Calculated properties

We ran DFT-PBEsol on ZrZnF$_{6}$ in R$\bar{3}$, no. 148 (-1.6% uniaxial strain along [0001]) and found that its low-frequency dielectric constant is 7.2. We ran DFT-PBEsol on Sc$_{2}$Sr$_{3}$O$_{6}$ in I4/mmm, no. 139 and found that its low-frequency dielectric constant is 29.2. Experiment gives LiBr (Fm-3m) a static permittivity of 13.2 (table mostly at 300 K). When LiBr in P42/mnm is calculated with DFT-PBEsol, the low-frequency dielectric constant is 4.7. When Rb2SrCd2S4 in C2/m (+2% biaxial strain in the (001) plane, other dimensions held) is calculated with DFT-r2SCAN, the low-frequency dielectric constant is 10.6.